Simulation summary

Within r2SCAN meta-GGA, Sc6Zn5 in Immm, #71 is found to have a Sc 3d partial density of states at the Fermi level per eV per Sc atom of 1.26 and a Zn 3d partial density of states at the Fermi level per eV per Zn atom of 0.023.